Calculations on a 2D slab of NbWTe2S2 with DFT (LDA) yield an energy of mixing from NbWS4 and NbWTe4 as such sheets of -12.71 meV/atom.